[PBEsol+SOC] Ni2Pt, (010) slab, about 11 Å thick, with iron in place of the outermost nickel: net magnetization = 0.9 μB/atom
[HSE] PtRhSi2Y in I-4m2, neutral O interstitial, 25 atoms per supercell, pure elements as reference (remark: doubtful: it includes the strain energy of another functional's geometry): defect formation energy = -2.2 eV
[GGA-PBEsol] Zr2VSe6, Br substituting for Se in a sheet, 1 in 24: energy of substitution = -0.8 eV
[GGA-PBEsol] MnFe2Ni in P-6m2 (remark: doubtful): minimum optical phonon frequency ω_min at the Γ point (imaginary modes negative) = 129.1 cm⁻¹
[r²SCAN-L] PdSeS in P3m1, sheet, 2 layers: density of states within about 0.2 eV of the Fermi energy = 0.316 states/eV per atom
[rev-vdW-DF2] CuPd2Sn in P4/mmm, neutral vacancy on the Pd sublattice (next to 4 Cu, 4 Pd and 4 Sn), 32-atom simulation cell: density of states within about 0.4 eV of the Fermi energy = 0.476 states/eV per atom
[r²SCAN] AsBiHg in R3m, (11-20) slab, slab thickness = 6.0 Å: electron affinity (EA) = 4.3 eV
[rev-vdW-DF2] B2GeLa3Rh9 in P-3m1, C replacing B, 25% C substitution: density of states within about 0.4 eV of the Fermi energy = 0.526 states/eV per atom
[HSE] Rh3NiB2 in C2/m, (100) surface, 16.4 Å film: calculated band gap = 0.0 eV
[GGA-PBEsol] EuSeO3Cl in Pnma, Ga substituting for Se, 1 in 4: a-axis length = 7.409 Å, lattice parameter b = 7.027 Å, cell length c = 8.824 Å, mean dopant-site bond length (CN = 3) = 1.827 Å, change in average atomic volume = 0.664 %
[HSE] Bi2NaO6Ru in P21/c (remark: not the ground state): maximum local spin moment = 1.794 μ_B
[HSE] At2Pb in R-3m, 2D slab, 3-layer: CBM effective mass = 0.18 m₀
[r²SCAN+D3(BJ)-ATM] MoSi2-type PdTi2 in I4/mmm, W replacing Pd, 1 of 9 replaced (remark: doubtful): energy of substitution = 1.5 eV
[r²SCAN] AsRhSc in P-62m: average volume per atom = 16 Å^3/atom
[r²SCAN] Cl5FKRe in I4mm: net magnetization = 0.2 μB/atom
[GGA-PBEsol] AuCu3Pd2Pt2 in Fmmm: density of states within about 0.4 eV of the Fermi energy = 0.862 states/eV per atom
[HSE] HgMgTe2 in I-42d, (110) slab, slab thickness = 13.7 Å: calculated smallest valence-to-conduction band gap at the same k-point = 2.013 eV
[GGA-PBEsol] F6K2NaZn, (110) slab, about 9 Å thick, with bromine in place of the outermost fluorine (remark: doubtful): work function = 6.4 eV
[r²SCAN-L] CaMoO4 in C2/c, Ge replacing Mo, 1 of 4 replaced (remark: doubtful: it includes the strain energy of another functional's geometry): energy of substitution = 6.3 eV
[r²SCAN] AlB2-type B2Cr, (10-11) slab, slab thickness = 3.9 Å (remark: doubtful: it includes the strain energy of another functional's geometry): E_surf = 2.0 J m⁻²
[TM] CuGeSr in P-6m2: density of states within about 0.2 eV of the Fermi energy = 0.585 states/eV per atom, average band velocity magnitude at E_F = 5.026 10⁵ m/s
[PET-MAD-S 1.6 (machine-learned potential)] A15 SnV3 in Pm-3n, Sb replacing Sn, 1 of 8 replaced: energy of substitution = -0.6 eV
[optB88-vdW] AlInN6Sc4 in Pm, neutral vacancy on the Sc sublattice (site 1 of 4), 24 atoms per supercell, pure elements as reference (remark: doubtful: it includes the strain energy of another functional's geometry): defect formation energy = 9.1 eV
[SCAN+rVV10] RbTiSe2, (001) film, about 8 Å thick (on the ordered crystal's own axes), with S for the outermost Se: electron affinity (EA) = 3.7 eV